{"compound": "BiGaO3", "space_group": "Pcca", "system": "(010) surface", "method": "band alignment (HSE06, as a correction to r²SCAN+rVV10)", "HSE06 limiting driving force for water splitting at pH 7 on the most stable surface [eV]": 0.07}